| formula | space group | system | method | remark | result | lab value |
|---|---|---|---|---|---|---|
| CdRhHf4 | P4/mmm | - | DFT-r2SCAN | - | atomic volume 20.2 Å^3/atom | - |
| Ta2NbHfN4 | Pmm2 | - | DFT-PBEsol | - | ρ(300 K) 25.1 μΩ·cm | - |
| La3Ge | I4/mmm | - | PET-OMAD-S (machine-learned potential) | - | E_form -0.50 eV per atom | - |
| Co3Ta8C | P422 | - | DFT (LDA) | doubtful: it includes the strain energy of another functional's geometry | E_form -0.20 eV per atom | - |
| HfS2 | P63mc | - | MS2 | - | calculated minimum direct energy gap 2.111 eV | - |
| In2TlKCl4 | P2/m | - | DFT-PBEsol | doubtful | CBM effective mass 0.35 m₀ | - |
| SrCu2SiS3Se | P1 | +1.6% biaxial strain in the (001) plane, other dimensions held | M08-HX | - | calculated minimum direct energy gap 5.147 eV | - |
| Zn2GeO4 | I-42m | - | DFT (LDA) | - | calculated VBM–CBM gap 2.16 eV | Zn2GeO4 (R-3): band gap = 4.68 eV |
| GaAl3Si2O10 | Pnn2 | - | DFT-PBEsol | doubtful | harmonic average of the effective mass of holes over crystal directions 3.679 m₀ | - |
| YLiCl4 | C2/m | uniaxial strain ε = +2% along [010] | HSE06+D3 | without LO-TO splitting | maximum zone-center phonon frequency (no LO-TO splitting) 307 cm⁻¹ | - |
| Rh6AlHf2Sc3 | Immm | (010)-plane biaxial strain: -3.6%, cell clamped out of plane | DFT-r2SCAN | - | lowest zone-center optical phonon frequency (negative if imaginary) 100.3 cm⁻¹ | - |
| Pt6VTa | Cmmm | - | DFT-r2SCAN | - | longest Pt bond length in the first coordination shell 2.797 Å | - |
| ordered Sc0.5In0.5N | Pmmn | - | HSE06+BSE | - | 589 nm refractive index with excitonic contributions included 3.020 | - |
| PdPtNi2Te8 | C2/m | - | HSE06+D3(BJ) | - | atomic volume 22.0 Å^3/atom | - |
| Sc2GeSe4 | Fd-3m | - | GLLB-SC | - | calculated minimum direct energy gap 1.576 eV | - |
| Ti2TaN3 | Amm2 | - | DFT-PBEsol | - | lowest zone-center optical phonon frequency (negative if imaginary) 155.2 cm⁻¹; dimensionless electron–phonon coupling λ_el-ph 0.564; average distance an electron travels between collisions at room temperature 2.803 nm | - |
| ordered Mg0.6Zn0.4Se | I-4m2 | uniaxial strain ε = +2% along [110] | LDA+U | - | atomic volume 23.6 Å^3/atom | - |
| ordered ZnS0.8Te0.2 | P3m1 | uniaxial strain ε = -1% along [1-100] | Stillinger-Weber (force field) | - | lowest zone-center optical phonon frequency (negative if imaginary) 23.97 cm⁻¹ | - |
| AgCN | P6mm | - | r2SCAN+D3(BJ) | - | harmonic average of the effective mass of holes over crystal directions 1.262 m₀ | - |
| Zn2CuZr3 | P4/mmm | - | DFT (LDA) | - | electronic density of states near the Fermi level (within about 0.2 eV) 0.728 states/eV per atom | - |
| SnPtSeS2 | C2/m | (010)-plane biaxial strain: -1.5% | EV93 | - | calculated minimum direct energy gap 1.438 eV | - |
| Be6S5O | P31m | - | vdW-DF3-opt2 | - | harmonic average of the effective mass of holes over crystal directions 0.590 m₀; mixing enthalpy with respect to P63mc BeO and P63mc BeS 95.76 meV per atom | - |
| Al2PSb | Pmc21 | at 4 GPa | WC | - | atomic volume 23.2 Å^3/atom | - |
| Hf4GeSi | I422 | - | DFT-PBEsol | - | E_form -0.75 eV per atom | - |